DFT results

formula	space group	case	method	result	experiment
LaMnGa	P4/nmm	-	DFT-r2SCAN	atomic volume 23.6 Å^3/atom	-
SnAgRb₃O₅	P1̄	-	r²SCAN+rVV10	ρ 4.73 g/cm3; energy relative to competing phases 41 meV atom⁻¹; cohesion energy 3.70 eV atom⁻¹	-
CdNa₂S₂	Pbcn	temperature: 800	PET-MAD, by classical dynamics at 300 K	coefficient of linear thermal expansion (CLTE) at 300 K from MD simulations using a universal machine-learning potential 21.4 ×10⁻⁶ K⁻¹	-
PbTa(BF4)F6	P1	-	DFT-HSE06	theoretical band-gap energy 7.27 eV	-
Al₂GdLi	Fm3̄m	-	DFT-r2SCAN	atomic volume 20.4 Å^3/atom	-
KTaO3	Ima2	-	DFT-r2SCAN	energy relative to competing phases 80 meV atom⁻¹	-
WOsB4	Pmma	-	DFT-r2SCAN	formation energy -0.36 eV atom⁻¹	-
Al2SiO5	C2/c	-	DFT-r2SCAN	ρ 3.99 g/cm3; energy relative to competing phases 85 meV atom⁻¹; cohesion energy 6.38 eV atom⁻¹	Al2SiO5 (andalusite, Pnnm): density 3.2 g/cm³